Computed values

titanium aluminum oxide Ti₄Al₂O in #164 by r2SCAN meta-GGA -> density 4.25 g/cm3, E_hull (compound itself excluded from the hull) 130 meV/atom, atomisation energy per atom 5.11 eV per atom, total density of states (TDOS) at EF 0.65 per eV per atom